{"compound": "CuI3", "space_group": "P-1", "system": "neutral I vacancy (site 1 of 3), 32-atom cell", "method": "PBEsol+DMFT", "largest screened d-shell local moment in the paramagnetic phase [μ_B]": 0.017, "max. instantaneous d moment [μ_B]": 0.246}
{"compound": "tetragonal magnesium orthogermanate (Mg2GeO4)", "space_group": "I41/amd, no. 141", "system": "Ti substituting for Mg, on 1 of 8 sublattice sites", "method": "PBEsol+DMFT", "largest screened d-shell local moment in the paramagnetic phase [μ_B]": 1.872, "max. instantaneous d moment [μ_B]": 2.047}
{"compound": "tetragonal CaMnRuSi2", "space_group": "I-4m2, no. 119", "system": "Al substituting for Si, on 1 of 10 sublattice sites", "method": "PBEsol+DMFT", "largest screened d-shell local moment in the paramagnetic phase [μ_B]": 2.742, "max. instantaneous d moment [μ_B]": 3.079}
{"compound": "FeBiO4", "space_group": "Cmmm", "system": "neutral H interstitial, 24-atom cell", "method": "PBEsol+DMFT", "largest screened d-shell local moment in the paramagnetic phase [μ_B]": 4.653, "max. instantaneous d moment [μ_B]": 4.689}
{"compound": "tetragonal RhAl4Ge", "space_group": "I41/amd, no. 141", "system": "(110) surface plane, thickness t = 4.2 Å", "method": "PBEsol+DMFT", "largest screened d-shell local moment in the paramagnetic phase [μ_B]": 0.023, "max. instantaneous d moment [μ_B]": 1.065, "quasiparticle mass renormalization": 1.013}
{"compound": "hexagonal NbNiB", "space_group": "P-62m, no. 189", "system": "Fe substituting for Ni, on 1 of 9 sublattice sites", "method": "PBEsol+DMFT", "largest screened d-shell local moment in the paramagnetic phase [μ_B]": 0.812, "max. instantaneous d moment [μ_B]": 1.892}
{"compound": "Fe8Ni2In3Ga", "space_group": "Pm", "method": "PBEsol+DMFT", "largest screened d-shell local moment in the paramagnetic phase [μ_B]": 2.146, "max. instantaneous d moment [μ_B]": 2.514}
{"compound": "CsRbNiCl5", "space_group": "Imm2", "method": "PBEsol+DMFT", "largest screened d-shell local moment in the paramagnetic phase [μ_B]": 1.031, "max. instantaneous d moment [μ_B]": 1.385}
{"compound": "Sr2FeAuO6", "space_group": "R-3", "system": "La substituting for Sr, 1 in 6", "method": "PBEsol+DMFT", "remark": "not the ground state", "largest screened d-shell local moment in the paramagnetic phase [μ_B]": 4.316, "max. instantaneous d moment [μ_B]": 4.400}
{"compound": "O1-nickel dioxide", "system": "Br substituting for O, with 8.33% bromine", "method": "PBEsol+DMFT", "largest screened d-shell local moment in the paramagnetic phase [μ_B]": 0.295, "max. instantaneous d moment [μ_B]": 1.237}
{"compound": "CaMg2MnSe4", "space_group": "Fmmm", "system": "P substituting for Se (next to 1 Ca, 4 Mg and 1 Mn), 1 in 16", "method": "PBEsol+DMFT", "largest screened d-shell local moment in the paramagnetic phase [μ_B]": 4.794, "max. instantaneous d moment [μ_B]": 4.815}
{"compound": "orthorhombic FeAgPd5Cu2", "space_group": "Fmm2, no. 42", "method": "PBEsol+DMFT", "largest screened d-shell local moment in the paramagnetic phase [μ_B]": 2.943, "max. instantaneous d moment [μ_B]": 3.048}
{"compound": "monoclinic Ru3Co3Ni2Al4", "space_group": "P2/m, no. 10", "method": "PBEsol+DMFT", "largest screened d-shell local moment in the paramagnetic phase [μ_B]": 0.408, "max. instantaneous d moment [μ_B]": 1.463, "quasiparticle mass renormalization": 1.534}
{"compound": "Cu3Au-type Ni3Sn", "method": "PBEsol+DMFT", "largest screened d-shell local moment in the paramagnetic phase [μ_B]": 0.093, "max. instantaneous d moment [μ_B]": 0.985}
{"compound": "monoclinic manganese carbonate (MnCO3)", "space_group": "P2/c, no. 13", "system": "neutral C vacancy, supercell size: 40 atoms", "method": "PBEsol+DMFT", "remark": "not the ground state", "largest screened d-shell local moment in the paramagnetic phase [μ_B]": 4.874, "max. instantaneous d moment [μ_B]": 4.887}
{"compound": "hexagonal ruthenium trioxide (RuO3)", "space_group": "P6322, no. 182", "system": "S substituting for O, on 1 of 18 sublattice sites", "method": "PBEsol+DMFT", "largest screened d-shell local moment in the paramagnetic phase [μ_B]": 0.222, "max. instantaneous d moment [μ_B]": 1.688}